GGA-PBEsol gives Zn₂HgMgTe₄ (R3m, rhombohedral) an electron effective mass m* of 0.06 m_e.

HSE gives InAl3As4 (I-42m) a calculated minimum direct band gap of 2.173 eV.

HSE predicts that AgCdBi (C2/m) has a formation energy per atom of 0.0 eV per atom.

PET-MAD-S 1.6+D3(BJ) (machine-learned potential) predicts that Y₄Se₃SCl₄ (Fmm2, orthorhombic) has a lowest zone-centre optic mode frequency (negative when imaginary) of 61.62 1/cm.

r²SCAN predicts that perovskite potassium zinc fluoride (at a pressure of 5 GPa) has a lowest zone-centre optic mode frequency (negative when imaginary) of 148.4 1/cm.

optB88-vdW predicts that BaZn2GaSn (Fmm2) has a near-Fermi-level density of states (DOS, window half-width ≈ 0.4 eV) of 0.338 states/eV per atom.

HISS+SOC predicts that SnCdRb₂Cl₆ (R3̄, rhombohedral) has a calculated band-gap energy of 3.4 eV.

r2SCAN+SOC predicts that TiIrRhGa (I-4m2) has a near-Fermi-level density of states (DOS, window half-width ≈ 0.2 eV) of 0.261 states/eV per atom and an average vF of 6.779 10⁵ m/s.